| Crystal | Space group | Case | Method | Remark | Result | experiment |
|---|---|---|---|---|---|---|
| alpha-Fe | - | under uniaxial strain of -2.4% in the [111] direction, other dimensions fixed | WC | - | density of states N(E) averaged over approximately EF ± 0.2 eV 0.936 states/eV per atom; average vF 4.352 10⁵ m/s; spin polarisation near the Fermi level 39.66 %; maximum local spin moment 2.070 μ_B | unstrained Fe (α, Im-3m): ordered moment = 2.175 μB (for Fe, 300 K, spin moment) |
| intermetallic FeCoIn | I4mm | - | HSE06 hybrid DFT | - | density of states N(E) averaged over approximately EF ± 0.2 eV 0.345 states/eV per atom; spin polarisation near the Fermi level -45.00 %; maximum local spin moment 3.150 μ_B | - |
| ordered In0.5Al0.5P0.25As0.75 | Cmmm | - | r2SCAN+rVV10 | - | density of states N(E) averaged over approximately EF ± 0.2 eV 0.445 states/eV per atom | - |
| Na2LaRuO6 | Fm-3m | - | r2SCAN meta-GGA | - | density of states N(E) averaged over approximately EF ± 0.2 eV 0.419 states/eV per atom | - |
| platinum boride (Pt4B) | R-3m | - | DFT-LDA | - | density of states N(E) averaged over approximately EF ± 0.2 eV 0.665 states/eV per atom | - |
| NbS | P-6m2 | - | DFT (PBEsol) | - | density of states N(E) averaged over approximately EF ± 0.2 eV 0.603 states/eV per atom; average vF 5.784 10⁵ m/s | - |
| Ag5CoAl4 | P4/mmm | on the lattice of Ir5CoAl4 | BEEF-vdW | - | density of states N(E) averaged over approximately EF ± 0.2 eV 0.424 states/eV per atom; spin polarisation near the Fermi level -46.79 %; maximum local spin moment 1.323 μ_B | - |
| cobalt niobium silicide (CoNb2Si2) | C2/m | - | optB88-vdW | - | density of states N(E) averaged over approximately EF ± 0.2 eV 0.560 states/eV per atom | - |
| yttrium germanide (YGe3) | Cmcm | - | r2SCAN+D3(BJ)-ATM | - | density of states N(E) averaged over approximately EF ± 0.2 eV 0.285 states/eV per atom | - |
| ordered Hf0.125Zr0.875 | Immm | - | r2SCAN meta-GGA | - | density of states N(E) averaged over approximately EF ± 0.2 eV 0.967 states/eV per atom | - |
| zirconium niobium aluminum carbide (Zr3NbAl2C2) | P3m1 | - | DFT-LDA | - | density of states N(E) averaged over approximately EF ± 0.2 eV 0.385 states/eV per atom | - |
| intermetallic La3RhCd3Sn2 | P-62m | - | BLYP | - | density of states N(E) averaged over approximately EF ± 0.2 eV 0.477 states/eV per atom | - |
| intermetallic WCrNi | Imma | - | r2SCAN meta-GGA | - | density of states N(E) averaged over approximately EF ± 0.2 eV 1.095 states/eV per atom | - |
| ordered Sc2Cd0.5Zn0.5Cu | R-3m | - | HSEsol+SOC | - | density of states N(E) averaged over approximately EF ± 0.2 eV 0.560 states/eV per atom | - |
| Ge2Ga2S5 | P-3m1 | under biaxial strain of -3.6% in the (0001) plane | TASK | - | density of states N(E) averaged over approximately EF ± 0.2 eV 0.120 states/eV per atom | - |
| intermetallic TaPt4Al5 | P4/mmm | - | HSE06 hybrid DFT | - | density of states N(E) averaged over approximately EF ± 0.2 eV 0.308 states/eV per atom | - |
| lithium iridium gold oxide (LiIr2AuO6) | R3 | - | mBEEF | - | density of states N(E) averaged over approximately EF ± 0.2 eV 0.581 states/eV per atom | - |
| A15 GaMo3 | - | - | r2SCAN meta-GGA | - | density of states N(E) averaged over approximately EF ± 0.2 eV 0.447 states/eV per atom | - |
| SiTe | Imma | same cell size and shape as SiSe | HSE06+D3(BJ) | - | density of states N(E) averaged over approximately EF ± 0.2 eV 0.100 states/eV per atom | - |
| tungsten vanadium chromium nitride (W3VCrN5) | R3m | - | DFT (PBEsol) | not the ground state | density of states N(E) averaged over approximately EF ± 0.2 eV 0.616 states/eV per atom; spin polarisation near the Fermi level 13.46 %; maximum local spin moment 2.371 μ_B | - |
| zirconium boride (Zr2B3) | Cmcm | -1% [001] uniaxial strain | vdW-DF2 | - | density of states N(E) averaged over approximately EF ± 0.2 eV 0.379 states/eV per atom | - |
| HfTiSi | P4/nmm | - | HSE06 hybrid DFT | - | density of states N(E) averaged over approximately EF ± 0.2 eV 0.566 states/eV per atom | - |
| intermetallic Y4Ru4Ga | C2/m | same cell size and shape as Y4Co4Ga | r2SCAN+rVV10 | - | density of states N(E) averaged over approximately EF ± 0.2 eV 0.932 states/eV per atom | - |
| CrMoCN | P3m1 | -2% biaxial strain in the (0001) plane | r2SCAN+rVV10 | - | density of states N(E) averaged over approximately EF ± 0.2 eV 0.478 states/eV per atom; average vF 4.311 10⁵ m/s; energy relative to the unstrained structure 17.53 meV atom⁻¹; mean biaxial stress (tension positive) -15.51 GPa | - |